Simulation summary

| crystal | functional | remark | Ru-C bond length in the transition state (breaking bond) [Å] | magnitude of the imaginary frequency at the transition state in the rigid-slab approximation [cm-1] | net charge on the adsorbate at the saddle point (Bader partitioning) [e] | zero-point vibrational energy correction to the forward reaction barrier [eV] |
|---|---|---|---|---|---|---|
| reaction Ru(CH3)Cp(CO)* → Ru(CH3)(CO)* + (Cp)* on Ru(0001) | rev-vdW-DF2 | DFT didn't follow the whole path | 2.16 | 27 | -0.59 | -0.05 |